Simulation summary

Al4Zr2C5 (space group C2/m), Co substituting for Al (CoAl) (site 2 of 2), substituted fraction x = 1/12 | HSEsol | DOS within ~0.4 eV of E_F 0.151 states/eV per atom | spin polarisation in the vicinity of the Fermi level 15.98 % | net μ_spin per cell 2.424 Bohr magnetons | largest local magnetic moment (spin contribution) 2.248 Bohr magnetons